We ran DFT-PBE on tetragonal SnPb in P4/mmm, tetragonal (1 + 1 superlattice) and found that its Drude plasma energy ħω_p averaged over directions is 8.835 eV, its Drude ħω_p (ab-plane component) is 9.070 eV, its Drude plasma frequency for light polarized along c is 8.347 eV, its ρ_0λ averaged over transport directions is 8.421 10⁻¹⁶ Ω m², its bulk resistivity × MFP, basal plane is 8.077 10⁻¹⁶ Ω m² and its ρ_0λ along c is 9.204 10⁻¹⁶ Ω m². We ran DFT-PBEsol on Pd (palladium) and found that its Drude plasma energy ħω_p averaged over directions is 7.463 eV and its ρ_0λ averaged over transport directions is 4.081 10⁻¹⁶ Ω m². When it is measured, the plasma energy is 5.67 eV (from infrared Drude fit, optical).